crystal  space group  functional  remark  result
TaMoN2  #166  PET-OMat-S (machine-learned potential)  doubtful: it relaxed to a cell whose proportions differ from the given one's by over 8%  C11 372.3 GPa; C12 347.0 GPa; C13 238.5 GPa; C33 329.2 GPa; C44 157.4 GPa
Cu2InSb  #123  GGA-PBE  -  ⟨v_F⟩ 9.498 10⁵ m/s
BaCuO2  #65  MACE-MPA-0 (machine-learned potential)  -  ΔE (vs. Cmcm phase) 96.85 meV/atom
WMo  Cmmm  LAK  -  cell volume per atom 16 Å3/atom